Computed values

crystal; space group; functional; remark; energy of mixing from SrSnO2 and BaSnO2 in the Pmmn structure [meV/atom]
BaSrSn2O4; Pmm2; PBEsol+D3(BJ); doubtful: it includes the strain energy of another functional's geometry; 15.77